Calculated properties

Calculations on CH3CH2OH(ads) → CH3CHOH(ads) + H(ads) on Ru(0001) with 0.6 nm⁻² of preadsorbed para-cymene (1.59 nm² cell, cymene: p-cymene) with RPBE//rev-vdW-DF2 (remark: the clean surface's cell may differ in width) yield an E_TS(covered) − E_TS(clean), both relative to the gas phase of 0.12 eV. With r2SCAN+rVV10, we obtain for the reaction O-SiMe(OMe)2* + H2O → O-SiMe(OH)(OMe)* + MeOH (co-reactant's ligand exchange; following O-H* + SiMe(OMe)3 → O-SiMe(OMe)2* + MeOH; the grafted Si is bonded to one O of the surface) on α-cristobalite SiO2(101) with 4.9 single silanols per nm² (1.63 nm² cell) a vacuum-referenced highest occupied level of the unreacted slab of -7.41 eV, a slab ε_LUMO referenced to the vacuum level (before reaction) of -0.96 eV and a μ_z(TS) − μ_z(initial surface) per cell with z pointing out of the surface of -0.16 e Å. Calculations on a single HCl molecule on freestanding single-layer h-BN with a 13-atom pore of the three rings around one B, its 9 edge atoms each terminated by one H (activated complex for permeation) with r2SCAN+rVV10 (remark: within the noise) yield a fixed-sheet ν̃_harm of the 3rd highest guest mode of 99 1/cm, a harmonic wavenumber of guest mode 4 in descending order of frequency (sheet held fixed) of 42 1/cm and a harmonic wavenumber of guest mode 5 in descending order of frequency (sheet held fixed) of 33 1/cm. With LAK on r2SCAN geometries, we obtain for a Zn atom (bonded to 4 O; 2.40 Å from the defect) at interstitial H (charge +1; as a hydroxyl; nearest metals In at 2.4 Å, Zn at 2.4 Å, In at 2.7 Å, Zn at 2.7 Å and In at 2.7 Å) in amorphous In-Zn oxide (In:Zn = 1:1) (remark: such values missed their lab check; a learned potential made the glass) a ⁶⁷Zn C_Q of 18.4 MHz. Calculations on IrCp(CO)2 adsorbed on Ir(111) precovered with 5.0 O per nm² (1.61 nm² cell) with RPBE//rev-vdW-DF2 (remark: the same calculation in rev-vdW-DF2 missed its lab check on clean surfaces; an adsorbate's ring lies on the surface, and has nearly left its metal) yield a ΔE_ads (negative for stable adsorption) of -0.42 eV and a change in adsorption energy relative to the clean surface (positive = weaker binding) of 0.94 eV. Calculations on the oxidative reaction of H2O2 with the Si–H bond of the silicon model cluster SiH(SiH3)2–H in aqueous medium (multistep oxidation in 1 M etchant with 4 extra explicit solvent waters) with ωB97M-V/SMD//B3LYP-D4 (remark: this method missed its lab check) yield a reactant complex (RC) electronic energy relative to infinitely separated reactants of -21.4 kJ mol⁻¹, an electronic energy change from the isolated reactants to the first TS (silicon–oxygen bond formation and 2 hydrogen transfers) of 58.6 kJ mol⁻¹, an electronic energy of the adduct intermediate relative to the separated reactants of 54.9 kJ mol⁻¹, a ΔE(TS2) relative to separated reactants, H-O formation with Si-H and O-O cleavage of 100.4 kJ mol⁻¹ and an electronic energy of the product complex relative to the isolated reactants of -440.5 kJ mol⁻¹. Calculations on Ta replacing Ga in GaAs (gallium(III) arsenide) (charge +2, atom: Ga with 4 As at 2.44 to 2.53 Å, 4.1 Å from the defect) with HSE06 ΔSCF on r2SCAN geometries (remark: such values missed their lab check, which had only other elements; one k-point can split like atoms by about 0.3 eV) yield a Ga 2p core-electron binding energy shift (ΔCEBE) relative to the pristine lattice of 0.52 eV. Calculations on a Zr atom (bonded to 7 O at 2.05 to 2.34 Å; 3.5 Å from the defect's centre; 3.2 Å into the monoclinic ZrO2(010) from the electrode's outer plane) at Y on Zr's site (2.9 Å into the monoclinic ZrO2(010) from the electrode's outer plane) in a stack of monoclinic ZrO2(010) sandwiched between TiN(001) electrodes with an excess of 5.5 O atoms/nm² with PBEsol ΔSCF on r2SCAN geometries (remark: atoms' shifts narrowly missed their lab check; one small model of the interface; without the defect, a final state screened by an electron from the metal, up to 1 eV under the poorly screened one; a final state screened by an electron from the metal, up to 1 eV under the poorly screened one) yield a Zr 3d CLS vs. the same atom with the defect absent of -0.04 eV, a contribution of initial-state effects to the zirconium 3d XPS shift compared with the same atom without the defect of -0.17 eV and a core-hole screening contribution to the Zr 3d shift with respect to the same atom in the absence of the defect of 0.13 eV. Calculations on cleavage along the (100) plane of cubic InP (indium(III) phosphide) in #216 (stepped cleavage surface, 5.91 Å × 5.91 Å surface cell) with r2SCAN+rVV10 on r2SCAN geometries (remark: not checked against measurements; the clean faces are a reconstruction, which may need heat to form; may depend on the slab's thickness) yield a relaxed work of separation W_sep for the lowest-energy structure found with r2SCAN (both surfaces combined) of 2.16 J/m2. With r2SCAN ΔSCF on r2SCAN+rVV10 geometries, we obtain for an I atom (bonded to Si and Co of the surface; one of 2 alike) of reacted SiI4 (split into I2Si (on Co and Si) and 2 × I (on Co and Si)) on CoSi2(111) (bare, Si-Co-Si termination) (surface coverage 0.91 nm⁻²) (remark: not checked against measurements; other products may be lower) a BE(I 3d5/2) + Φ(adsorbate-free surface) − BE(I 3d5/2, I bonded to Si in SiI4 gas) of -1.71 eV, an I 3d5/2 BE shift, initial-state part (adsorbate-free surface WF added, reference: I bonded to Si in gas-phase SiI4) of 0.84 eV and an I 3d5/2 BE shift due to final-state effects, referenced to I bound to Si in SiI4 vapor (WF of the adsorbate-free surface added to the BE) of -2.55 eV. With DFT-r2SCAN, we obtain for C replacing O in ordered Hf0.5Zr0.5O2 in #7 (O site, CN = 2 Hf + 2 Zr, ⟨d⟩ = 2.19 Å, M = 1 μB (q = -1) and 0 μB (q = -2)) (remark: one charge is never the lowest (negative U); such values missed their lab check) an emission linewidth at 0 K for electron capture by the -1 charge state of 0.49 eV. With DFT-HSE06, we obtain for Bi replacing Ti in rhombohedral barium titanium oxide (remark: spin-orbit coupling matters here, and is left out; the host's gap is unsure; this method missed its lab check) a charge-state transition level (+1/−1) referenced to the VBM of 2.11 eV and a charge-state transition level (+1/−1) under the CBM of 2.05 eV. With DFT-r2SCAN, we obtain for a pair made of a vacancy on the Al sublattice and Si replacing Al in rhombohedral lanthanum aluminum oxide (net charge -2 e) an atoms-in-molecules (AIM) charge of one oxygen atom 3.7 Å from the defect's center of -1.57 e, an atoms-in-molecules (AIM) charge of one oxygen atom 4.0 Å from the defect's center of -1.45 e, an average net Bader charge of 2 aluminum atoms at a distance of 4.3 Å from the defect centre of 2.51 e, an average net Bader charge of 3 lanthanum atoms at a distance of 4.5 Å from the defect centre of 2.14 e and an atoms-in-molecules (AIM) charge of one aluminum atom 5.8 Å from the defect's center of 2.51 e. With DFT-HSE06, we obtain for Mn_i diffusion in zinc-blende Si0.5Ge0.5 (an ordered alloy, path: the lowest for long-range travel, charge 0) (remark: an unconfirmed saddle; not checked against measurements) a minimum eigenvalue of ΔP_ij = P_ij(saddle) − ⟨P_ij(ground state)⟩, averaged over orientations, P being the elastic dipole tensor (positive for expansion) of 1.6 eV, an intermediate principal value of the saddle-point elastic dipole tensor relative to the orientation-averaged ground state (positive = expansive) of 2.3 eV and a ΔP_max, largest principal elastic dipole of the transition state after subtracting the orientation-averaged ground-state dipole (positive for dilatation of the crystal) of 4.7 eV. Calculations on polar o-Hf0.5Zr0.5O2 with 3.12% of the cations replaced by Zn and 1.56% of the O sites left vacant as compensation ((111) thin film, in-plane biaxial strain -2%, one Zr16Hf15ZnO63 quasirandom supercell, homogeneous ferroelectric switching along the Pbcm path in which O²⁻ penetrates the cation planes) with DFT (LDA) (remark: not checked against measurements) yield a polarisation switching barrier of 126.6 meV per formula unit, an energy of the switched state referenced to the as-built state, dopants staying on the same sites of 0.8 meV per formula unit and a spontaneous polarization P_s (half the switched charge along c) of 64.7 μC cm⁻². With r2SCAN molecular dynamics, we obtain for one impact of a neutral 50 eV Ar atom on Br-passivated 2×1 Si(100) surface with each dimer atom capped by a single Br (incident at 30° from the normal, on a line that passes 1.79 Å from Br 2.1 Å above the top and 1.40 Å from Si at the top, slab at 0 K) (remark: one trajectory, not a mean) a final kinetic energy of the remaining atoms after 496 fs of 9.14 eV, a ΔE_pot at end of run (496 fs) of 16.14 eV and a time-integrated power lost through damping to the surrounding solid at the end of the 496 fs trajectory of 21.07 eV. Calculations on the second TS of Si-N bond breaking in the Si₃N₄ model cluster Si(NHSiH3)2(NH2)-NHSiH3 by OH⁻ together with N(CH3)4⁺ in aqueous solution (3 further explicit waters, etchant at 1 mol/L, its parts already together, associative path; at this point: H transfer) with ωB97M-V/SMD//B3LYP-D4 yield a Wiberg index of the scissile Si–N bond to the leaving group of 0.45, an IAO net charge q(Si) of the central atom of 1.69 e and a net atomic charge of the leaving N from IAO population analysis of -1.03 e. Calculations on the ligand transfer O* + Htfac → O-H* + tfac* (tfac = trifluoroacetylacetonate), which hands tfac to a top Ga atom (originally bonded to 3 O) on pristine β-Ga2O3(010) (simulation cell with a 1.37 nm² cross-section parallel to the surface) with r2SCAN+rVV10 (remark: not checked against measurements; the surface is metastable, as it has a lower form) yield a reactant adsorption energy before reaction (negative means binding) of -1.80 eV, a reaction energy relative to the separated reactants of -3.16 eV and a reaction energy from the separated reactants to the product, in the surface's lowest form found of -3.62 eV. With DFT-r2SCAN, we obtain for a freestanding NW (wire axis ∥ [100], D = 0.82 nm) of orthorhombic HfSi2 (hafnium disilicide) in #63 (12 atoms per unit cell, composition Hf4Si8) (remark: this method missed its lab check on elements' work functions; partly reconstructed from the ideal cut) a WF of 4.17 eV. With B3LYP-D4/C-PCM, we obtain for the second intermediate in the aqueous oxidation of the Si-Ge bond of Si(OH)3-Ge(GeH3)3 (a cluster model of SiGe) by peracetic acid (3 further explicit waters, etchant at 1 mol/L, multistep oxidation; at this point: adduct) a Si–Ge(leaving group) distance of 2.412 Å. With transition-state theory with Eckart tunneling on PW6B95-D3(BJ)//ωB97X-D3(BJ), we obtain for the gas-phase OA reaction Rh(acac)(cod) + SiH2Cl2 ⟶ Rh(SiH2Cl)Cl(acac)(cod) (acac: acetylacetonate, cod: 1,5-cyclooctadiene) (remark: the same calculation in ωB97M-V missed its lab check on rates; a lower saddle may exist; may be far slower at low pressure) a log₁₀ of the second-order rate constant (cm³ molecule⁻¹ s⁻¹) in the infinite-pressure limit at 100 °C of -24.3, a log₁₀ of the second-order rate constant (cm³ molecule⁻¹ s⁻¹) in the infinite-pressure limit at 200 °C of -22.5, a log₁₀ of the second-order rate constant (cm³ molecule⁻¹ s⁻¹) in the infinite-pressure limit at 300 °C of -21.3 and a log₁₀ of the second-order rate constant (cm³ molecule⁻¹ s⁻¹) in the infinite-pressure limit at 400 °C of -20.4. Calculations on Si-O bond breaking by acid hydrolysis (H3O⁺, aqueous) in the Si(OSiH3)(OH)2-OSiH3 cluster model of SiO2 (no added explicit waters, c(etchant) = 1 mol dm⁻³, via an associative pathway) with r2SCAN-D4/SMD//B3LYP-D4 (remark: this method missed its lab check; the change with temperature is unreliable; with so few waters the barrier may be far off) yield a common logarithm of the transition-state theory (TST) rate per bond per second in 1 molar etchant at 80 °C of 0.1 and a common logarithm of the transition-state theory (TST) rate per bond per second in 1 molar etchant at 160 °C of 1.4. Calculations on a C atom (bonded to H and 2 C, and to La of the surface) of intact adsorbed acetylacetone (enol) on hydroxyl-terminated hexagonal La2O3(0001) with a surface OH density of 10.0 nm⁻² (surface coverage 0.83 nm⁻²) with HSE06 ΔSCF on r2SCAN+rVV10 geometries (remark: not checked against measurements; one of several forms of this termination; the surface is metastable, as it has a lower form; at best metastable, as a reacted form is lower; a bond of the surface opens; a little less sure, as it converged slowly) yield a shift in carbon 1s binding energy from that of carbon bonded to hydrogen and 2 carbon atoms in acetylacetone vapour of -2.78 eV. Calculations on an O atom (bonded to 2 Al at 1.83 to 1.89 Å and 1 Ga at 1.91 Å; 2.5 Å from the defect's centre; 1.0 Å into the amorphous Al2O3 from the interface at the Ga face (0001) of Al0.25Ga0.75N) at an O vacancy (charge 0; 3.0 Å into the amorphous Al2O3 from the interface at the Ga face (0001) of Al0.25Ga0.75N) in a stack of Al0.25Ga0.75N(0001) with an overlayer of Al2O3 with HSE06 ΔSCF (remark: atoms' shifts narrowly missed their lab check; one small model of the interface; the glass has partly ordered) yield an O 1s CLS vs. the same atom with the defect absent of -0.30 eV.